First-principles data

Q: What does LDA (VWN) give for the (110) surface plane of Ru2Ir3Zn intermetallic (space group P4/mmm) (7.6 Å thick layer)?
A: The N(E) within ~0.2 eV of E_F is 1.163 states/eV per atom.

Task: estimate the r²SCAN result for the (100) surface plane of RhCo intermetallic (space group I41/amd) (7.2 Å thick layer).
Answer: N(E) within ~0.2 eV of E_F 0.858 states/eV per atom, spin polarization near the Fermi level -46.61 % and largest on-site spin moment 2.218 μ_B

Q: What does HSE06 give for the (11-20) surface plane of Sr3Ca5 intermetallic (space group R-3m) (4.0 Å thick layer) (remark: doubtful)?
A: The N(E) within ~0.2 eV of E_F is 1.445 states/eV per atom.

Task: estimate the HSE06 result for the (100) surface of CoGe (space group Pnma) (13.4 Å film) (remark: doubtful: the cells may be in different spin or electronic states, so their differences needn't come from the stated change).
Answer: N(E) within ~0.2 eV of E_F 0.171 states/eV per atom

Task: estimate the HSEsol result for a (10-10) film of Zr6CO2 (about 15 Å thick (on the ordered crystal's own axes)).
Answer: N(E) within ~0.2 eV of E_F 0.547 states/eV per atom

Q: What does r²SCAN give for the (11-20) surface plane of FeCoPtNi intermetallic (space group R3m) (6.5 Å thick layer)?
A: The N(E) within ~0.2 eV of E_F is 0.759 states/eV per atom, the spin polarization near the Fermi level is -62.40 % and the largest on-site spin moment is 3.260 μ_B.

Task: estimate the r²SCAN result for the (100) surface plane of YCoSn intermetallic (space group Pnma) (14.4 Å thick layer).
Answer: N(E) within ~0.2 eV of E_F 0.642 states/eV per atom

Q: What does r²SCAN give for the (110) surface plane of MgScPtAu intermetallic (space group F-43m) (4.6 Å thick layer) (remark: doubtful)?
A: The N(E) within ~0.2 eV of E_F is 0.629 states/eV per atom.

Task: estimate the HSEsol result for the (001) surface plane of BaYBi intermetallic (space group I4/mmm) (9.1 Å thick layer).
Answer: N(E) within ~0.2 eV of E_F 1.166 states/eV per atom

Q: What does LDA give for the (100) surface plane of zirconium palladium silicide (Zr2PdSi2) (space group Immm) (5.7 Å thick layer)?
A: The N(E) within ~0.2 eV of E_F is 0.668 states/eV per atom.

Task: estimate the r²SCAN result for the (11-20) surface plane of Nb2SC MAX phase (8.2 Å thick layer).
Answer: N(E) within ~0.2 eV of E_F 0.485 states/eV per atom

Q: What does v2-sregTM give for a (001) film of TiTa2W8 (about 14 Å thick (on the ordered crystal's own axes), with Mo for the outermost W)?
A: The N(E) within ~0.2 eV of E_F is 0.762 states/eV per atom.